compound & symmetry & system & theory & result \\
\hline
tetragonal CaRhCoP$_2$ & I-4m2 & neutral antisite phosphorus on the rhodium sublattice (PRh), periodic cell with 25 atoms & r2SCAN & density of states within about 0.4 eV of the Fermi level 0.422 states/eV per atom; spin polarisation near the Fermi level 3.83 %; net spin moment of the cell 5.256 μB; largest spin moment on one atom 1.129 μB \\
tetragonal Ba$_2$LiAg$_3$Ge$_4$ & P-4m2 & - & PBEsol & density of states within about 0.4 eV of the Fermi level 0.511 states/eV per atom \\
Mg3Pt12Bi & P4/mmm & neutral Pt vacancy (site 5 of 5), 32-atom cell & r2SCAN & density of states within about 0.4 eV of the Fermi level 0.641 states/eV per atom \\
orthorhombic VIr$_2$Al$_8$ & Immm & - & r2SCAN & density of states within about 0.4 eV of the Fermi level 0.186 states/eV per atom \\